Simulation summary

Within hybrid DFT (HSE06), interstitial H near the interface of Al2O3 on 4H-SiC(0001) (2.5 Å into the 4H-SiC from interface 1, the Si face, (0001), of 4H-SiC against Al2O3, bonded to 1 C + 1 Si at charge +1, bonded to 3 Si at charge -1) (remark: one site in one model; a metastable level; this method missed its lab check) is found to have a vertical 0-to--1 level measured from the valence band maximum of 4H-SiC of 2.14 eV, a structural relaxation energy after vertical charging, q = 0 to q = -1 of 0.86 eV, a vertical -1-to-0 level measured from the valence band maximum of 4H-SiC of 0.56 eV, a structural relaxation energy after vertical charging, q = -1 to q = 0 of 0.72 eV and a 1D configuration coordinate offset ΔQ, charge states 0/-1 of 1.2 amu^½ Å.
Within r2SCAN+rVV10, the reaction PH3(g) → PH2* + H* (dissociative adsorption) at the two atoms of one dimer (bare Si and bare Si) on clean Si(001)-2×1, with one Ge atom in the nearest like top site that isn't bonded to the site (2.36 nm² cell) (remark: not checked against measurements) is found to have a reaction energy ΔE, separated reactants → product of -2.36 eV.
Within r2SCAN+rVV10 on rescaled rev-vdW-DF2 geometries, a single F-for-Si substitution 5.1 Å under the mixed Si–Ti termination of Ti₅Si₃(0001) (off-site relaxation of F) (remark: the same calculation in rev-vdW-DF2 missed its lab check on pure metals; the slab may have a lower magnetic state; run without spin, though it may be magnetic) is found to have a substitutional formation energy E_f (μ_F from gaseous HF minus 1/2 H₂, μ_Si from bulk solid Si) of 2.30 eV.
the gas-phase dissociation Cu(hfac)⁻ → Cu⁻ + hfac (hfac: hexafluoroacetylacetonato) was studied in ωB97M-V//ωB97X-D3(BJ) (remark: not checked against measurements), where its dissociation energy at 0 K equals 4.18 eV.